Q: What does scalar-relativistic r²SCAN give for the Be + Sn system (two neutral atoms in free space) (lowest-energy electronic solution found, head-on encounter, energy as E$_{CM}$) (remark: not checked against measurements)?
A: The apsis of the collision at 1 eV is 1.755 Å, the apsis of the collision at 3 eV is 1.627 Å, the apsis of the collision at 10 eV is 1.379 Å, the apsis of the collision at 30 eV is 1.089 Å, the apsis of the collision at 100 eV is 0.803 Å and the apsis of the collision at 300 eV is 0.582 Å.

Task: estimate the scalar-relativistic r²SCAN result for the Ar + Cu system (two neutral atoms in free space) (lowest-energy electronic solution found, head-on encounter, energy as E$_{CM}$) (remark: not checked against measurements).
Answer: apsis of the collision at 1000 eV 0.501 Å and apsis of the collision at 3000 eV 0.3332 Å

Q: What does scalar-relativistic MP2 give for the N + In system (two neutral atoms in free space) (lowest-energy electronic solution found, head-on encounter, energy as E$_{CM}$) (remark: not checked against measurements)?
A: The apsis of the collision at 1 eV is 1.605 Å, the apsis of the collision at 3 eV is 1.490 Å, the apsis of the collision at 10 eV is 1.317 Å, the apsis of the collision at 30 eV is 1.113 Å, the apsis of the collision at 100 eV is 0.863 Å and the apsis of the collision at 300 eV is 0.649 Å.

Q: What does scalar-relativistic PBE0 give for the Ge + Sb system (two neutral atoms in free space) (lowest-energy electronic solution found, head-on encounter, energy as E$_{CM}$) (remark: not checked against measurements)?
A: The apsis of the collision at 1000 eV is 0.652 Å and the apsis of the collision at 3000 eV is 0.4643 Å.

Q: What does scalar-relativistic LDA give for the F + Au system (two neutral atoms in free space) (lowest-energy electronic solution found, head-on encounter, energy as E$_{CM}$) (remark: not checked against measurements)?
A: The apsis of the collision at 1000 eV is 0.510 Å and the apsis of the collision at 3000 eV is 0.3473 Å.

Task: estimate the scalar-relativistic PBE0 result for the Rb + Cd system (two neutral atoms in free space) (lowest-energy electronic solution found, head-on encounter, energy as E$_{CM}$) (remark: not checked against measurements).
Answer: apsis of the collision at 1 eV 2.699 Å, apsis of the collision at 3 eV 2.293 Å, apsis of the collision at 10 eV 1.843 Å, apsis of the collision at 30 eV 1.501 Å, apsis of the collision at 100 eV 1.176 Å and apsis of the collision at 300 eV 0.923 Å

Q: What does scalar-relativistic CCSD(T) give for an isolated pair of neutral Mn and Lu atoms (lowest electronic state found, head-on collision, by centre-of-mass energy) (remark: not checked against measurements; less sure, as one determinant describes the pair poorly)?
A: The apsis of the collision at 3 eV is 1.816 Å and the apsis of the collision at 10 eV is 1.517 Å.

Q: What does scalar-relativistic Hartree-Fock give for the Mg + Lu system (two neutral atoms in free space) (lowest-energy electronic solution found, head-on encounter, energy as E$_{CM}$) (remark: not checked against measurements)?
A: The apsis of the collision at 1000 eV is 0.534 Å and the apsis of the collision at 3000 eV is 0.3675 Å.

Q: What does scalar-relativistic CCSD(T) give for the K + Ti system (two neutral atoms in free space) (lowest-energy electronic solution found, head-on encounter, energy as E$_{CM}$) (remark: not checked against measurements; less sure, as one determinant describes the pair poorly)?
A: The apsis of the collision at 1 eV is 2.314 Å, the apsis of the collision at 3 eV is 1.935 Å and the apsis of the collision at 1000 eV is 0.4797 Å.

Q: What does scalar-relativistic r²SCAN give for the Pb + Bi system (two neutral atoms in free space) (lowest-energy electronic solution found, head-on encounter, energy as E$_{CM}$) (remark: not checked against measurements; lacks spin-orbit coupling, which matters here)?
A: The apsis of the collision at 1 eV is 2.167 Å, the apsis of the collision at 3 eV is 2.064 Å, the apsis of the collision at 10 eV is 1.868 Å, the apsis of the collision at 30 eV is 1.631 Å and the apsis of the collision at 100 eV is 1.347 Å.

Q: What does scalar-relativistic r²SCAN give for the P + Bi system (two neutral atoms in free space) (lowest-energy electronic solution found, head-on encounter, energy as E$_{CM}$) (remark: not checked against measurements)?
A: The apsis of the collision at 300 eV is 0.853 Å, the apsis of the collision at 1000 eV is 0.608 Å and the apsis of the collision at 3000 eV is 0.4223 Å.

Task: estimate the scalar-relativistic LDA result for the Ar + Se system (two neutral atoms in free space) (lowest-energy electronic solution found, head-on encounter, energy as E$_{CM}$) (remark: not checked against measurements).
Answer: apsis of the collision at 1000 eV 0.526 Å and apsis of the collision at 3000 eV 0.3529 Å